DFT results

DFT (PBEsol) gives monoclinic ordered PdPtGe0.5Si1.5 in Pm, No. 6 a calculated energy gap of 0.00 eV.

DFT (PBEsol) gives tetragonal TaVS5 (tantalum vanadium sulfide) in I4mm, No. 107 (under 3 GPa) a mean density of states in a window of roughly ±0.2 eV centred on EF of 0.539 states/eV per atom.

DFT (PBEsol) gives hexagonal TiMoN2 (titanium molybdenum nitride) in P63/mmc, No. 194 (remark: doubtful: it includes the strain energy of another functional's geometry) an enthalpy of formation of -1.21 eV per atom.

DFT (PBEsol) predicts that Ru3Pt in Pmm2 (+0.8% uniaxial strain along [010]) has a longest Ru bond length in the first coordination shell of 2.748 Å and a mean lateral strain ε_lat of -0.214 %.